DFT results

According to transition-state theory on rev-vdW-DF2//r²SCAN+rVV10, bis(cyclopentadienyl)cobalt adsorbed on SiOCH, modeled as methylated amorphous SiO2 with 2.8 Si-CH3 and 1.4 OH per nm² (1.45 nm² surface unit cell) (remark: not checked against measurements; one patch of a glass that a learned potential made; the slab may have a lower form) has an Arrhenius E_a for molecular desorption at 250 °C of 0.48 eV, a decadic logarithm of the molecular desorption rate constant in s⁻¹ at 150 °C of 11.4 and a decadic logarithm of the molecular desorption rate constant in s⁻¹ at 250 °C of 12.5.
According to transition-state theory on optB88-vdW//r²SCAN+rVV10, RuO4 adsorbed on a full inhibitor layer of benzenethiol (bound by PhSH + NH2* → C6H5S* + NH3; 3.4 per nm²) on amorphous Si3N4 with 4.3 NH2 and 4.3 NH per nm² (1.16 nm² cell) (remark: not checked against measurements; one patch of a glass that a learned potential made; the slab has a lower form; with estimated vibrations) has an Arrhenius E_a for molecular desorption at 250 °C of 0.31 eV, a decadic logarithm of the molecular desorption rate constant in s⁻¹ at 150 °C of 11.6, a decadic logarithm of the molecular desorption rate constant in s⁻¹ at 250 °C of 12.4 and a decadic logarithm of the molecular desorption rate constant in s⁻¹ at 350 °C of 12.8.
At the transition-state theory on optB88-vdW//r²SCAN+rVV10 level, H2O adsorbed on a full inhibitor layer of (dimethylamino)trimethylsilane (bound by SiMe3(NMe2) + H* → SiC3H9* + C2H7N; 2.7 per nm²) on amorphous Al2O3 film surface with an areal OH density of 7.2/nm² (1.11 nm² surface unit cell) (remark: r2SCAN+rVV10 missed its lab check on layers' densities and losses; one patch of a glass that a learned potential made; the slab has a lower form) shows an Arrhenius E_a for molecular desorption at 250 °C of 0.70 eV, a decadic logarithm of the molecular desorption rate constant in s⁻¹ at 150 °C of 8.3, a decadic logarithm of the molecular desorption rate constant in s⁻¹ at 250 °C of 9.9, a decadic logarithm of the molecular desorption rate constant in s⁻¹ at 350 °C of 11.0 and a decadic logarithm of the molecular desorption rate constant in s⁻¹ at 450 °C of 11.8.
According to transition-state theory on rev-vdW-DF2//r²SCAN+rVV10, MoO2Cl2 adsorbed on a full inhibitor layer of isopropanol (bound by iPrOH → C3H7O* + ½ H2; 3.9 per nm²) on bare Mo(110) (1.54 nm² cell) (remark: not checked against measurements; with estimated vibrations) has an Arrhenius E_a for molecular desorption at 400 °C of 0.71 eV, a decadic logarithm of the molecular desorption rate constant in s⁻¹ at 250 °C of 11.3 and a decadic logarithm of the molecular desorption rate constant in s⁻¹ at 400 °C of 12.8.
At the transition-state theory on optB88-vdW//r²SCAN+rVV10 level, trichloro(cyclopentadienyl)hafnium adsorbed on clean (110) surface of tungsten (1.13 nm² surface unit cell) (remark: not checked against measurements; the adsorbed molecule has a nearly broken bond) shows an Arrhenius E_a for molecular desorption at 250 °C of 2.65 eV, a decadic logarithm of the molecular desorption rate constant in s⁻¹ at 150 °C of -13.3, a decadic logarithm of the molecular desorption rate constant in s⁻¹ at 250 °C of -7.2, a decadic logarithm of the molecular desorption rate constant in s⁻¹ at 350 °C of -3.1 and a decadic logarithm of the molecular desorption rate constant in s⁻¹ at 450 °C of -0.2.
According to transition-state theory on optB88-vdW//r²SCAN+rVV10, HfCl4 adsorbed on a full inhibitor layer of methanethiol (bound by MeSH → CH3S* + ½ H2; 6.3 per nm²) on clean (0001) surface of ruthenium (1.57 nm² surface unit cell) (remark: not checked against measurements; the inhibitors move aside, over an unknown barrier; with estimated vibrations) has an Arrhenius E_a for molecular desorption at 250 °C of 0.82 eV, a decadic logarithm of the molecular desorption rate constant in s⁻¹ at 150 °C of 7.8, a decadic logarithm of the molecular desorption rate constant in s⁻¹ at 250 °C of 9.7 and a decadic logarithm of the molecular desorption rate constant in s⁻¹ at 350 °C of 10.9.
According to transition-state theory on r²SCAN+rVV10, (benzene)(1,3-cyclohexadiene)ruthenium adsorbed on bare TiN(100) slab (1.16 nm² surface unit cell) (remark: not checked against measurements; the adsorbed molecule has a nearly broken bond) has an Arrhenius E_a for molecular desorption at 250 °C of 1.14 eV, a log₁₀ of the Arrhenius prefactor for desorption of the intact molecule, in s⁻¹, at 250 °C of 18.6, a decadic logarithm of the molecular desorption rate constant in s⁻¹ at 150 °C of 5.0, a decadic logarithm of the molecular desorption rate constant in s⁻¹ at 250 °C of 7.6, a decadic logarithm of the molecular desorption rate constant in s⁻¹ at 350 °C of 9.3 and a decadic logarithm of the molecular desorption rate constant in s⁻¹ at 450 °C of 10.6.